Computed values

r2SCAN+U+rVV10 gives Fe7Sb10O18Cl8 (space group P-1) a computed E$_{g}$ of 1.96 eV. HSE06 predicts that Cs$_{2}$CoRhS$_{4}$ (space group Fddd, no. 70) has a computed E$_{g}$ of 0.91 eV.